Simulation summary

Pd3Cs2Se4 [Fmmm]
functional: MS2
computed band gap E_g: 1.34 eV

Ru6YP4 [P-6m2]
functional: GGA-PBEsol
frequency of the lowest Γ-point optical mode (negative values denote imaginary frequencies): 85.52 1/cm
phonon-limited basal-plane resistivity at room temperature: 59.55 uOhm cm
phonon contribution to the c-axis resistivity at room temperature: 19.68 uOhm cm
electron-phonon coupling parameter: 0.328
electronic mean free path at room temperature: 6.518 nm